DFT results

formula; case; theory; length of the shortest N–Ga bond at the defect center in a supercell of 64 lattice sites with single-k-point sampling [Å]
3C-gallium phosphide; P-site vacancy neighboring N incorporated on the P sublattice, q = +1, point group C1; PBEsol at r2SCAN's lattice; 1.956